transition-state theory on RPBE predicts that a lone Pt ad-atom on Zn(0001) (remark: the same calculation in r2SCAN+rVV10 missed its lab check on barriers; the adatom is metastable, as it's lower once it enters or rearranges the surface; the prefactor is assumed, and may be tenfold off; only a scale, as the barrier is under 3 kT) has a rate per path of hopping in the easiest direction (400 °C) of 8e+11 s⁻¹.

RPBE on rescaled PBEsol geometries predicts that a large 1-ML-high island on the (111)-oriented surface of Ni (nickel) (space group Fm-3m, No. 225) (unreconstructed surface, 2D Wulff shape, T = 0 K, steps included: close-packed A-type (square microfacet), close-packed B-type (triangular microfacet), open along [11-2]) (remark: the same calculation in r2SCAN+rVV10 missed its lab check) has a ratio of the island's greatest width to its least of 1.15, a share of the island's perimeter (taken by the A step) of 43 %, a share of the island's perimeter (taken by the B step) of 57 % and a share of the island's perimeter (taken by the open step along [11-2]) of 0.0 %.

HSE06 hybrid DFT gives Al on Hf's site next to Y on Hf's site in HfO2 (space group Pca21) (charge -1, spin 1/2, about C1 symmetry, nucleus: Hf with 7 O at 2.06 to 2.30 Å, 3.58 Å from the atom with the most spin) (remark: this charge is never the stable one; the electron may be partly the host's own; the isotropic part lacks core polarization) an isotropic ¹⁷⁷Hf hyperfine coupling a of -4.71 MHz and an axial ¹⁷⁷Hf hyperfine coupling b (A∥ = a + 2b) of 0.32 MHz.

r2SCAN+rVV10 predicts that lanthanum and phosphorus co-doped Hf0.5Zr0.5O2, monoclinic P21/c polymorph, 3.12% and 3.12% of cation sites respectively (fully relaxed, single Hf15Zr15LaPO64 SQS) (remark: not checked against measurements) has a shortest edge of the pseudocubic cell of 5.151 Å, a middle edge of the pseudocubic cell of 5.188 Å and a longest edge of the pseudocubic cell of 5.322 Å.

HSE06 ΔSCF on r2SCAN+rVV10 geometries predicts that a Cl atom (in Cl4Hf; bonded to Hf, and to Zn of the surface) of reacted HfCl4 (turned into Cl4H2HfS (with H2S from the slab, on S and Zn)) on zinc-blende ZnS(110), with one H2S for each top Zn, a third of them split into SH and H (coverage 0.82 per nm²) (remark: its lab check passed, but had no case like this; the surface is metastable, as it has a lower form; other products may be lower) has a core-level Cl 2p3/2 binding energy (from the vacuum level of the adsorbate-free surface, calibrated to one measured line) of 203.61 eV.

optB88-vdW//rev-vdW-DF2 gives Si2Cl6 on the Si-terminated (112) surface of tetragonal MoSi2 bearing 1.8 C6H6 species per nm² (lateral cell area: 1.65 nm²) (remark: the same calculation in rev-vdW-DF2 missed its lab check on clean surfaces) an adsorption energy (negative if bound) of -0.98 eV.

r2SCAN+rVV10 predicts that the band of the C-H stretch of CH bonded to two C and two W (mixed with the C-H stretch of CH bonded to two C and W; one mode per cell) at the reacting site after the step aniline → NHPh* + H* (aniline dissociates at a bond to H) on uncovered (110) face of tungsten (A_cell = 1.1 nm²) (remark: such values missed their lab check in r2SCAN+rVV10; the product may have lower forms) has a harmonic wavenumber of 3043 cm-1, an anharmonic wavenumber (Morse estimate) of 2908 cm-1 and a harmonic wavenumber with D in place of H of 2240 cm-1.

RPBE//rev-vdW-DF2 predicts that WBr5 adsorbed on Si-terminated tetragonal WSi2(112) precovered with 14.5 Si per nm² (1.24 nm² cell) (remark: the same calculation in rev-vdW-DF2 missed its lab check on clean surfaces; it may split as it lands; the search may have missed a lower arrangement of the layer) has an adsorption energy (negative if bound) of -1.50 eV and a change in adsorption energy from the clean surface (positive if weaker) of 0.24 eV.

harmonic transition-state theory on rev-vdW-DF2 predicts that the reaction Al(CH3)3* → Al(CH3)2* + CH3* on Al-terminated γ-TiAl(110) precovered with 4.4 N(CH3)2 per nm² (1.37 nm² cell) (remark: this method missed its lab check on clean surfaces' barriers; an adsorbed state may be short-lived; it may split as it lands; the saddle has no imaginary mode on a rigid slab; the layer rearranges into a higher form than its reference, and a lower one may exist) has a log10 of the forward rate constant in s⁻¹ (200 °C) of -5.8, a log10 of the forward rate constant in s⁻¹ (300 °C) of -3.2 and a log10 of the forward rate constant in s⁻¹ (400 °C) of -1.3.

TASK predicts that interstitial oxygen near the SiO2/Si(111) heterointerface (0.7 Å on the Si side of interface 2, coordinated by 2 Si at charge 0 and by 2 Si at charge -2) (remark: one site in one model; shallow levels aren't counted; the defect moves or rebonds away from this site) has a stable charge across the gap of Si of 0.00 e.

ωB97M-V/SMD//B3LYP-D4 predicts that the third transition state for Si–N bond cleavage in SiF3-NHBH2 (SiBN cluster model) by HF in water (3 further explicit waters, etchant at 1 mol/L, associative path; at this point: Si-N breaks) has a Si-N Wiberg bond order (bond to the leaving group) of 0.17, an intrinsic atomic orbital charge on the central Si of 2.15 e and an intrinsic atomic orbital charge on the leaving N of -0.81 e.

r2SCAN+rVV10 predicts that the reaction Ga* + 3 F* + Zn(C2H5)2(g) → Ga vacancy + GaF2(C2H5)(g) + ZnF(C2H5)(g) at a top Ga atom (originally bonded to 6 F) on GaF3(01-12) at its sixfold site (2.01 nm² cell) (remark: this method missed its lab check on which materials etch) has an overall reaction energy per atom removed of 3.94 eV.

PBE0-D3(BJ)/SMD//B3LYP-D4 gives the aqueous cleavage of the Ge-Ge bond of Ge(OH)F2-GeH3 (a cluster model of germanium) by HF (3 further explicit waters, etchant at 1 mol/L, associative path) (remark: this method missed its lab check; ωB97M-V's barriers for Ge and SiGe are far above those from measured etch rates) a Gibbs energy barrier at 25 °C (largest rise from the reactants or any minimum reached first) of 195.6 kJ/mol and a log10 of the Eyring rate per bond in s⁻¹ (25 °C, 1 mol/L of etchant) of -21.5.

PW6B95-D3(BJ)//ωB97X-D3(BJ) gives the gas-phase ligand exchange ScCl3 + Si(CH3)3(N(CH3)2) → Sc(N(CH3)2)Cl2 + SiCl(CH3)3 (remark: not checked against measurements) a reaction enthalpy at 298 K of 20.5 kJ/mol.

HSE06 on r2SCAN geometries predicts that a Ga atom (with a share of the trapped electrons; neighbours O at 1.84, 1.92 and 1.99 Å; nearest metal In at 2.58 Å; 4.33 Å from the defect) at interstitial H (charge -1; as a hydroxyl; nearest metals Ga at 2.4 Å, In at 2.7 Å, Ga at 2.8 Å, Ga at 3.1 Å and Ga at 3.2 Å) in amorphous In-Ga oxide (In:Ga = 1:2) (remark: such values missed their lab check; a learned potential made the glass; metals trap two of the electrons, and in HSE06 such forms are almost never as stable as charge +1; includes a lasting rearrangement of the glass; the sign means little, as η is near 1) has a quadrupole coupling C_Q of ⁷¹Ga of 28.2 MHz and a field-gradient asymmetry η of 0.87.

r2SCAN+rVV10 gives the band of the O-H stretch of weakly hydrogen-bonded OH bonded to Si (the lower in wavenumber of 2 such; one mode per cell) at the reacting site before the step O-H* + SiH3(NiPr2) → O-SiH3* + HNiPr2 on Q³ α-cristobalite SiO2(101) surface (4.9 SiOH nm⁻²) (A_cell = 1.6 nm²) (remark: such values missed their lab check in r2SCAN+rVV10) a harmonic wavenumber of 3697 cm-1 and a harmonic wavenumber with D in place of H of 2693 cm-1.

DFT (PBEsol) predicts that S transport along the (10-11)/[1-210] symmetric tilt grain boundary in hexagonal close-packed Ru (remark: the same calculation in r2SCAN missed its lab check) has a segregation energy from its most stable site in bulk Ru (negative if bound) of -1.11 eV.

DD-RSH-CAM gives interstitial Mn in zinc-blende GaSb (space group F-43m) (remark: a lower state may be missing; this method missed its lab check) a highest stable charge of 2 e and a lowest stable charge of 0.00 e.

r2SCAN+rVV10 gives tetragonal (P4mm) PbTiO3(001) sandwiched between short-circuited Pt(001) electrodes (17 cation planes, PbO-terminated, fcc Pt strained to the film, abrupt single-domain model, all outermost cations at the top interface replaced by Ba, P pointing away from the top interface, planes numbered from the interface P points away from) (remark: not checked against measurements) a mean cation Bader charge in cation plane 13 of 1.43 e, a mean cation Bader charge in cation plane 14 of 2.29 e, a mean cation Bader charge in cation plane 15 of 1.43 e, a mean cation Bader charge in cation plane 16 of 2.29 e and a mean cation Bader charge in cation plane 17 of 1.18 e.

ωB97M-V/SMD//B3LYP-D4 gives the aqueous cleavage of the Si-N bond of Si(OH)3-NHSiH3 (a cluster model of silicon nitride) by OH⁻ (1 further explicit water, etchant at 1 mol/L, associative path) (remark: this method missed its lab check; with so few waters the separated reactants lie too high, so the etchant seems too reactive) an electronic energy of the reactant complex relative to the separated reactants of -81.2 kJ/mol, an electronic energy of the first transition state relative to the separated reactants (Si-O forms and H transfer) of -34.3 kJ/mol, an electronic energy of the first intermediate relative to the separated reactants (adduct) of -77.9 kJ/mol, an electronic energy of the second transition state relative to the separated reactants (H transfer) of -33.6 kJ/mol, an electronic energy of the second intermediate relative to the separated reactants (adduct) of -45.5 kJ/mol and an electronic energy of the third transition state relative to the separated reactants (Si-N breaks and H transfer) of -39.8 kJ/mol.

HSE06 hybrid DFT predicts that the Cl_C–P_Si center in 4H-silicon carbide (4H polytype, charge -1, spin 1/2, on the hexagonal site of C and the quasi-cubic site of Si, about C1 symmetry, nucleus: Cl with 2 Si at 2.11 to 2.41 Å, part of the defect, 2.41 Å from the atom with the most spin) (remark: the isotropic part lacks core polarization; in a test radical the isotropic part was over 25% off the all-electron value) has an isotropic ³⁵Cl hyperfine coupling a of 28.6 MHz and an axial ³⁵Cl hyperfine coupling b (A∥ = a + 2b) of 3.08 MHz.

r2SCAN meta-GGA gives a Ga atom (bonded to 4 O; 3.83 Å from the defect) at interstitial H (charge -1; as H on metal; nearest metals Zn at 1.7 Å, Zn at 1.8 Å, Zn at 2.3 Å, Zn at 2.4 Å and Zn at 2.7 Å) in amorphous gallium zinc oxide with an atomic Ga:Zn ratio of 1:1 (remark: such values missed their lab check; a learned potential made the glass; usually not the lowest form at this charge; includes a lasting rearrangement of the glass) a quadrupole coupling C_Q of ⁷¹Ga of -19.2 MHz and a field-gradient asymmetry η of 0.17.

RPBE ΔSCF on r2SCAN+rVV10 geometries predicts that a C atom (bonded to 2 H, O and C) of intact adsorbed BuOH on uncovered (0001) face of cobalt (coverage = 1.19/nm2) (remark: not checked against measurements) has a core-level C 1s binding-energy shift (relative to C bonded to 2 H, O and C in gaseous BuOH, after adding the adsorbate-free surface's work function) of -0.79 eV.

r2SCAN with HSE06 band edges predicts that Cd on Ca's site in CaF2 (space group Fm-3m) (with the pure elements as reservoirs) (remark: not checked against measurements) has a formation energy with Fermi level in mid gap of 5.24 eV and a most stable charge with Fermi level in mid gap of 0.00 e.

r2SCAN-D4/SMD//B3LYP-D4 gives the HF-mediated hydrolysis of the Si–Br bond on halogen-etched silicon in aqueous media (cluster model: Si(SiH3)3–Br) (3 added explicit waters, c(etchant) = 1 mol/L, along the associative path) (remark: this method missed its lab check; the change with temperature is unreliable; another of the molecules may react from a side branch more easily; rough, as its top isn't a saddle) a log10 of the Eyring rate per bond in s⁻¹ (80 °C, 1 mol/L of etchant) of 5.7.

ωB97X-D3(BJ) gives the silylation channel of the gas-phase ReF6 + Si2H6 reaction leading to Re(SiH3)F5 + SiH3F a Re-F distance (reacting bond in the first reactant) of 1.82 Å, a Re-F Mayer bond order (reacting bond in the first reactant) of 1.07, a Hirshfeld charge on the Re in the first reactant of 0.92 e, a Si-Si distance (reacting bond in the second reactant) of 2.33 Å, a Si-Si Mayer bond order (reacting bond in the second reactant) of 0.95 and a Hirshfeld charge on the Si at the reaction site in the second reactant of 0.2 e.

r2SCAN meta-GGA gives (Zn, Ti) co-doped layered hexagonal AlN with 16.7% Zn and 16.7% Ti on the cation sites, layers held flat (in-plane cell vectors of the wurtzite phase's (0001) plane scaled by +1% biaxial strain, one special quasi-random Al32Zn8Ti8N48 cell) (remark: not checked against measurements) an energy relative to the wurtzite film of 268.8 meV per formula unit.

r2SCAN meta-GGA predicts that a Ga atom (bonded to 4 O; 3.15 Å from the defect) at interstitial H (charge -1; as a hydroxyl; nearest metals Zn at 2.5 Å, Ga at 2.7 Å, Zn at 2.7 Å, In at 2.9 Å and In at 2.9 Å) in a-In–Ga–Zn–O with cation ratio In:Ga:Zn = 2:1:3 (remark: not checked against measurements; a learned potential made the glass; it may ionize in a larger cell; metals trap two of the electrons, and in HSE06 such forms are almost never as stable as charge +1; includes a lasting rearrangement of the glass; without the cell's charged background, about 0.2 eV higher per unit of positive charge; with the core hole its sign may differ) has an initial-state Ga 1s binding-energy shift (relative to its element's mean in the defect-free film) of -0.23 eV and an initial-state Ga 1s binding-energy shift (relative to the same atom without the defect) of -0.40 eV.

DFT (PBEsol) gives polar orthorhombic HfO2 (space group 29) with cation-site Be at 3.12% and compensating O vacancies on 1.56% of the O sublattice ((001) film, +2% biaxial strain, Hf31BeO63 SQS cell, homogeneous polarization switching via Pbcm with O crossing the cation planes) (remark: not checked against measurements) a switching barrier of 171.2 meV per formula unit, an energy of the reversed state relative to the start, with the dopants left in place of 17.2 meV per formula unit and a spontaneous polarization (half the charge switched along c) of 73.1 μC/cm².

r2SCAN+rVV10 predicts that an O atom (bonded to C, and to 3 Ta of the surface) of intact adsorbed HCOOH on uncovered (110) face of tantalum (coverage = 0.81/nm2) has a bond length O-C of 1.41 Å, a shortest bond length O-Ta (to the surface) of 2.13 Å, a longest bond length O-Ta (to the surface) of 2.41 Å and a height above the adsorbate-free surface's top heavy atom of 1.4 Å.

r2SCAN with half a core hole gives an O atom (neighbours In at 2.03 Å (which has 4 O), In at 2.13 Å (6 O), In at 2.15 Å (5 O)) in In2O3 in the amorphous phase (defect-free, melt-quenched sample 7, broadened by 1 eV, energy scale aligned to the experimental peak of ZnO) (remark: such values missed their lab check; a learned potential made the glass) an onset of the O K-edge absorption (where the cross-section reaches 0.25 Mb) of 530.69 eV, a centroid of the O K-edge absorption (over 528 to 548 eV) of 538.32 eV, a peak energy of the O K-edge absorption (1st of 2 peaks) of 533.1 eV and a peak energy of the O K-edge absorption (2nd of 2 peaks) of 539.1 eV.

ωB97X-D3(BJ) predicts that the gas-phase abstraction Rh(MeCp)(chd) + CH3 → Rh(cyclo[C(CH2)CHCHCHCH])(chd) + CH4 (chd: 1,3-cyclohexadiene) has a C-H distance (reacting bond in the first reactant) of 1.10 Å, a C-H Mayer bond order (reacting bond in the first reactant) of 0.96, a Hirshfeld charge on the Rh in the first reactant of 0.33 e and a Hirshfeld charge on the C at the reaction site in the first reactant of -0.11 e.